Calculated properties

[hybrid DFT (HSE06)] Ge1 Lu1 Pd1 (space group Imm2, no. 44), r2SCAN cell and atomic positions, with b > c > a: resistivity–mean free path product for transport along a, constant-λ approximation = 16.0 ×10⁻¹⁶ Ω m², resistivity–mean free path product for transport along b, constant-λ approximation = 47.9 ×10⁻¹⁶ Ω m², ρλ along the c axis at constant λ = 37.9 ×10⁻¹⁶ Ω m², resistivity × mean free path (constant MFP, based on direction-averaged conductivity) = 27.3 ×10⁻¹⁶ Ω m²
[DFT (r2SCAN)] Ca2 Cd1 Pt2 (space group Immm, no. 71) (remark: not checked against measurements): resistivity–mean free path product for transport along a, constant-λ approximation = 11.4 ×10⁻¹⁶ Ω m², resistivity–mean free path product for transport along b, constant-λ approximation = 14.0 ×10⁻¹⁶ Ω m², ρλ along the c axis at constant λ = 21.6 ×10⁻¹⁶ Ω m², orientation-averaged ρ₀λ figure of merit in the constant-mean-free-path approximation = 14.6 ×10⁻¹⁶ Ω m²